Q: What does r²SCAN+D3(BJ) give for silver(I) nitrite (space group Imm2) (+1.2% [100] uniaxial strain)?
A: The orientationally averaged effective hole mass (harmonic average) is 1.644 m0, the E_strain is 0.113 meV per atom and the applied uniaxial stress (σ > 0 for tension) is 0.226 GPa.

Q: What does r2SCAN give for Rb3NbO8 (space group I-42m) (on the lattice of K3NbO8) (remark: doubtful)?
A: The orientationally averaged effective hole mass (harmonic average) is 3.765 m0.